Calculated properties

eulytite-type Bi4Ge3O12, neutral vacant Bi site (VBi), Bi-rich by r2SCAN -> defect formation energy 8.00 eV
BaIn5Pt2 (space group Immm), neutral vacant In site (VIn), In-rich by r2SCAN -> defect formation energy 1.26 eV
GeLaS3 (space group P2_1/c), neutral vacant S site (VS), S-rich by r²SCAN+rVV10 -> defect formation energy 1.78 eV
ordered Sn0.5Ge0.5Se (space group Pmc2_1), neutral vacant Se site (VSe), Se-rich by r²SCAN+rVV10 -> defect formation energy 2.26 eV
HgIn2Se3 (space group R3m), neutral Se vacancy, Se-rich by r²SCAN+rVV10 -> defect formation energy 0.04 eV
Ga2Se4Sr (space group Cccm), neutral vacant Ga site (VGa), Ga-rich by r²SCAN+rVV10 -> defect formation energy 4.35 eV
wolframite InNbO4, neutral vacant O site (VO), O-rich by r2SCAN -> defect formation energy 4.73 eV
GaIrTh (space group P-62m), neutral vacant Ga site (VGa), Ga-rich by r2SCAN -> defect formation energy 2.17 eV
Sr3Cu2Sc2O5S2 (space group I4/mmm), neutral O vacancy, O-rich by r2SCAN -> defect formation energy 6.49 eV
Nb2O7Sr2 (space group Cmc2_1), neutral vacant O site (VO), O-rich by r2SCAN -> defect formation energy 5.82 eV
N2ScZr (space group R-3m), neutral vacant N site (VN), N-rich by r2SCAN -> defect formation energy 4.24 eV
Ba2IIn (space group Cmcm), neutral vacant I site (VI), I-rich by r²SCAN+rVV10 -> defect formation energy 3.55 eV
Ag4Se5Sn (space group I4/m), neutral vacant Ag site (VAg), Ag-rich by r²SCAN+rVV10 -> defect formation energy 0.76 eV
MgS3Zn2 (space group Cc), neutral vacant Zn site (VZn), Zn-rich by r2SCAN -> defect formation energy 4.82 eV
Fe6Ga6Mn (space group R-3m), neutral vacant Fe site (VFe), Fe-rich by r2SCAN -> defect formation energy 0.57 eV
X2-O5Sc2Si, neutral vacant O site (VO), O-rich by r2SCAN -> defect formation energy 6.05 eV